DFT results

monoclinic Mo2NaO5 [C2/m, no. 12] by r2SCANh => ΔEf -1.97 eV/atom
monoclinic AlAc3O6 [P21/c, no. 14] by r²SCAN => ΔEf -3.39 eV/atom
cubic AgCu2Hf3 [Fd-3m, no. 227] by r²SCAN => ΔEf -0.01 eV/atom
tetragonal AlGa2Tc [P42/mnm, no. 136] by r²SCAN => ΔEf -0.19 eV/atom
β-TeO2 [Pbca] by HSE06+D3 => ΔEf -0.99 eV/atom [lab value: formation enthalpy -323 kJ/mol (orthorhombic)]
monoclinic Hf22UZnO24N16 [Pm, no. 6] by r2SCANh => ΔEf -2.89 eV/atom
hexagonal manganese mononitride [P63/mmc, no. 194] by r²SCAN => ΔEf -0.53 eV/atom
monoclinic Sc7Te10 [P21/m, no. 11] by r2SCAN+rVV10 => ΔEf -1.40 eV/atom
triclinic BeZn11Cd11MgO24 [P1, no. 1] by B3LYP => ΔEf -1.48 eV/atom
tetragonal Cu2AgSbS4 [I-4, no. 82] by HSE06+D3 => ΔEf -0.23 eV/atom
orthorhombic Hf2BN [Cmcm, no. 63] by r²SCAN => ΔEf -1.34 eV/atom
tetragonal SnAl2Te [I-42d, no. 122] by HSEsol => ΔEf -0.16 eV/atom